- Y2Be2SiO7 (P-421m, tetragonal): r2SCAN meta-GGA (remark: signs depend on the cell's orientation) bare electronic contribution to r41 -0.16 pm/V, bare electronic contribution to r63 -0.16 pm/V
- Ge2S3 (Pnma, orthorhombic): HSE06 + SOC thermopower of the undoped material at 600 K assuming DOS-proportional scattering 246 μV/K, thermopower of the undoped material at 900 K assuming DOS-proportional scattering 109 μV/K